{"compound": "Si_Al near the a-Al2O3/a-SiO2 interface", "system": "distance to interface 2 = 1.7 Å, in a-Al2O3, O coordination number 4", "method": "TASK", "remark": "one site in one model; a metastable level in HSE06; includes a wider rearrangement of the stack; not converged with the cell's size; the same calculation in HSE06 missed its lab check", "thermodynamic charge-state transition energy (+1/0) measured from the valence band top of amorphous Al2O3 [eV]": 4.86}